Computed values

compound; symmetry; system; theory; remark; result
a-InGaZnO (In:Ga:Zn = 4:1:1); -; "Ga atom (bonded to 5 O; 3.86 Å from the defect) at interstitial H (charge -1; as H on metal; nearest metals Zn at 1.6 Å, In at 2.4 Å, Ga at 2.9 Å, In at 3.0 Å and In at 3.0 Å)"; LAK on r2SCAN geometries; "such values missed their lab check; a learned potential made the glass; usually not the lowest form at this charge"; ⁷¹Ga quadrupolar coupling constant C_Q 16.5 MHz
the reaction Cu(hfac)(vtms)* → Cu(vtms)* + hfac* on Al-terminated θ-CuAl2(001) precovered with 5.5 C2H5 per nm²; -; 1.83 nm² cell, hfac: hexafluoroacetylacetonate, vtms: vinyltrimethylsilane, SiC5H12; harmonic transition-state theory on RPBE//rev-vdW-DF2; "the surface itself rearranges; the layer rearranges into a higher form than its reference, and a lower one may exist; any barrier to entering the layer is left out; no saddle was found on the path; may be too fast, as any rise to the separated fragments isn't counted"; log10(s_r) at 300 °C, with s_r the reactive sticking coefficient without blocking by the layer -44.7
missing oxygen atom in amorphous In-Ga-Zn oxide with In, Ga and Zn in the atomic ratio 3:1:1; -; 168-atom sample no. 6; DD-PBE0 + transition-state theory with r2SCAN prefactors; "a learned potential made the glass; not checked against measurements"; "base-10 logarithm of the defect diffusivity in cm²/s at 100 °C, Fermi energy at the conduction band edge, with trapping at charge 0 -23.1; base-10 logarithm of the defect diffusivity in cm²/s at 200 °C, Fermi energy at the conduction band edge, with trapping at charge 0 -18.1"
amorphous-phase Na2Si2O5; -; one Ar atom; transition-state theory on r2SCAN on r2SCAN+rVV10 geometries; "not checked against measurements; a learned potential made the glass; uncertain by an order of magnitude or more; a real film may be far more permeable"; "dilute-gas permeability at 25 °C (log10 of the value in mol/(m s Pa), median of 5 cells) -46.2; dilute-gas permeability at 200 °C (log10 of the value in mol/(m s Pa), median of 5 cells) -34.2; dilute-gas permeability at 400 °C (log10 of the value in mol/(m s Pa), median of 5 cells) -28.2"
bare α-quartz SiO2(0001), closed by siloxane bridges; -; one impact of a neutral 25 eV Ar atom, incident along the normal, aimed at a point 0.1 Å from the highest Si atom, on a line that passes 1.57 Å from O at the top and 1.51 Å from O 0.1 Å below the top, slab at 0 K; r2SCAN molecular dynamics; one trajectory, not a mean; "Ar projectile depth at deepest penetration (from the topmost host atom, positive downward) -0.71 Å; shortest distance reached between the projectile and any oxygen atom 1.94 Å; shortest distance reached between the projectile and any silicon atom 1.54 Å; largest kinetic energy acquired by a recoiling Si atom of the target 4.13 eV; largest kinetic energy acquired by a recoiling O atom of the target 4.64 eV"
regular As-As bond with an added O atom near the Al2O3/As-terminated In0.5Ga0.5As(001) interface; -; 1.2 Å into the In0.5Ga0.5As from interface 1, the upper As-terminated (001) face of In0.5Ga0.5As against Al2O3; r2SCAN meta-GGA; "one site in one model; includes a wider rearrangement of the stack; not checked against measurements"; E_b(O) at constant q = 0 (vs. free O atom, E_b > 0 means bound) 5.19 eV
gaseous CH2CNCCH; -; 10 Pa in 100 Pa of N2; unimolecular rate theory on ωB97M-V//PBE0-D3(BJ); "this method missed its lab check on main-group rates; faster routes may be missing; unsure, as CCSD(T) disagrees"; "log10 of the upper limit to the total single-step unimolecular decomposition rate in s⁻¹ at 100 °C -33.3; log10 of the upper limit to the total single-step unimolecular decomposition rate in s⁻¹ at 200 °C -22.5; log10 of the upper limit to the total single-step unimolecular decomposition rate in s⁻¹ at 300 °C -15.4; log10 of the upper limit to the total single-step unimolecular decomposition rate in s⁻¹ at 400 °C -10.6; temperature at which the upper bound on the total single-step unimolecular decomposition rate constant reaches 0.01 s⁻¹ 735 °C"
rearranged form of amorphous Al2O3 with OH, then modified (added HCl: 0.9 per nm²); -; recoil ejection of Cl from the surface, kick along the outward normal to the Cl atom, which has 1 Cl-Al bond to the surface and lies 0.34 Å below the highest atom, 1.11 nm² cell at 0 K; PBEsol on r2SCAN geometries; "not checked against measurements; a learned potential made the glass"; energy to remove a neutral Cl atom to infinity without relaxation 5.51 eV
a-InGaZnO (In:Ga:Zn = 1:1:4); -; O atom (neighbours Ga at 1.90 Å (which has 4 O), Zn at 2.03 Å (4 O), Zn at 2.14 Å (4 O), In at 2.17 Å (4 O)), defect-free, quenched sample 6; LAK ΔSCF on r2SCAN geometries; "not checked against measurements; a learned potential made the glass"; O 1s core-level binding energy shift relative to the O average in the defect-free film 0.33 eV
otherwise H-covered Si(110); -; "band of the Si-H stretch of SiH3 bonded to Si (the higher in wavenumber of 2 such; one mode per cell) at the reacting site after the step SiH3CH3(g) → SiH3* + CH3* (at two bonded surface atoms (bare Si and bare Si)), 1.3 nm² cell"; rev-vdW-DF2; "not checked against measurements; the product may have lower forms"; IR intensity per cell from the dynamic dipole normal to the surface 1.0 km/mol
MgCp2 adsorbed on bare monoclinic HfO2(-111); -; coverage 0.76 per nm², intact; HSE06-D3//r2SCAN+rVV10; "not checked against measurements; partly dissociated, with a bond stretched by over 18%"; energy of adsorption, negative when adsorption is favorable -2.77 eV
Ru diffusion in fcc Cu along the Σ3 (112) symmetric tilt grain boundary with tilt axis [1-10]; -; -; r2SCAN meta-GGA; "this method missed its lab check; may depend on the cell's width"; E_m(Ru_i) along [1-10], interstitial or interstitialcy 0.94 eV
α-gallium oxide; No. 167; point defect Ar_i; r2SCAN with HSE06 band edges; "the carriers may be the host's own; a lower state may be missing; the guest may have taken a host atom's site; an unsure finite-size correction; the host's gap may be too narrow; the carriers probably lie mostly on the host's atoms"; "(+4/+3) thermodynamic transition level above the valence band edge 0.88 eV; (+4/+3) thermodynamic transition level below the conduction band edge 3.76 eV"
amorphous-phase La2Si2O7; -; one He atom, at one cell's bottleneck, in a ring of 3 La, 2 Si and 5 O atoms, centred 1.85 Å from the nearest atom of the undisturbed glass, closest contact He to O 2.20 Å; rev-vdW-DF2 on r2SCAN+rVV10 geometries; "not checked against measurements; a learned potential made the glass"; "permeation energy barrier ΔE_perm (top of the easiest pathway through the glass, with the free gas as zero) 0.64 eV; percolation barrier for diffusion through the glass, measured from the deepest site 0.59 eV"
baddeleyite (zirconia); -; point defect C_i, net spin 0 μB at charge +4 and 1 μB at charge +3, in a metastable form at charge +3; HISS + one-dimensional multiphonon theory with HSE06 coupling; "one charge is never the lowest (negative U); the host also self-traps holes; the repulsion is overstated; such values missed their lab check badly, and real capture can be far faster"; direct multiphonon hole capture cross-section at 300 K, charge state +3 3.2e-24 cm²
4H-SiC; P63mc; O on C's site next to interstitial H, on the quasi-cubic site of C, net spin 1 μB at charge 0 and 0 μB at charge -1, in a metastable form at charge 0; HSE06 + one-dimensional multiphonon theory; "one vibration describes it poorly; such values missed their lab check badly, and real capture can be far faster"; "direct multiphonon electron capture cross-section at 300 K, charge state 0 6.7e-18 cm²; direct multiphonon electron capture cross-section at 150 K, charge state 0 1.2e-21 cm²; direct multiphonon electron capture cross-section at 450 K, charge state 0 1.3e-16 cm²; electron trapping coefficient at 300 K via direct multiphonon emission, trap charge state 0 prior to capture 1.3e-10 cm³/s; local Arrhenius activation energy of the electron-capture cross-section σ_n at about 300 K, trap charge 0 before capture 0.23 eV"
reaction HF + SiF2(OH)(GeH3) → SiF3(OH) + GeH4 in aqueous solution; -; undissociated molecules at 1 mol/L in pure water, no explicit solvent; DLPNO-CCSD(T)/CBS//B3LYP-D4 plus ωB97M-V/SMD solvation; "checked against only a few measurements; the continuum hydrates HF too weakly"; G(products) − G(reactants) at 25 °C -130.4 kJ mol⁻¹
amorphous In-Ga-Zn oxide (In:Ga:Zn = 1:4:1); -; "O atom (bonded to 2 In and 1 Ga; 3.24 Å from the defect) at an O vacancy with one H 2.0 Å away (charge -1; as H on metal; the missing O was bonded to 1 In and 2 Ga; the metals nearest to the vacant site are Ga at 1.5 Å, In at 1.6 Å, Ga at 2.3 Å, Ga at 3.3 Å and Zn at 3.6 Å)"; LAK on r2SCAN geometries; "such values missed their lab check; a learned potential made the glass; metals trap two of the electrons, and in HSE06 such forms are almost never as stable as charge +1"; C_Q (e²qQ/h) of ¹⁷O 5.12 MHz
B3 aluminum antimonide; -; point defect Si_i, charge +2, no free-carrier scattering, 1e20 defects/cm³; PBEsol (partly with r2SCAN force constants) + T-matrix and Boltzmann transport; "the same calculation in r2SCAN missed its lab check on dopants that give free carriers; the defect's scattering is probably a little low"; phonon thermal conductivity at 300 K including only the defect's force-constant perturbation and not its mass 25.0 W/(m K)
Mg at an Ru site in a-Ru50Zr50; -; mean over sites; r2SCAN meta-GGA; "not checked against measurements; a learned potential made the glass"; formation energy of the substitutional atom, bulk Mg and Ru references 0.90 eV
the reaction CH3CH2OH* → CH2CH2OH* + H* on Ru(0001) precovered with 1.3 cod per nm²; -; 1.59 nm² cell, cod: 1,5-cyclooctadiene; harmonic transition-state theory on RPBE//rev-vdW-DF2; -; log10 k_b (s⁻¹ per site, unit coverages) at 300 °C 7.0
hafnon (hafnium silicate); -; Ti_Hf–Si_Hf center, charge -1, spin 1/2, about Cs symmetry, nucleus: Ti with 7 O at 1.97 to 2.21 Å, part of the defect and with the most spin; PBEsol on HSE06 geometries; "transition-metal guests' couplings missed their lab check; much of the isotropic part may be the PAW potential's error; the orbital term is left out, and may be large"; ⁴⁷Ti isotropic hyperfine coupling constant 35.9 MHz
reaction of water with Si(SiH3)3-Cl (a cluster model for silicon previously etched with a halogen) that breaks the Si-Cl bond in aqueous solution; -; no further explicit waters, etchant at 1 mol/L, direct path with no adduct; DLPNO-CCSD(T)/CBS//B3LYP-D4 plus ωB97M-V/SMD solvation; this method missed its lab check; "reactant-complex free energy at 25 °C, referenced to the free reactants 18.0 kJ mol⁻¹; ΔG_TS vs. isolated reactants (Si–O formation + Si–Cl scission + H transfer, T = 25 °C) 114.4 kJ mol⁻¹; Gibbs free energy of the product complex relative to the separated reactants at 25 °C 38.0 kJ mol⁻¹"
aqueous [Pd(C5H7O2)(OH)(H2O)]; -; "square planar, singlet, ligand bound by 2 carbonyl O; ligand, in any protonation state: acetylacetonate"; ωB97M-V/SMD//B3LYP-D4 with 12 explicit outer waters; -; combined IAO charge of all outer-sphere H2O molecules -0.11 e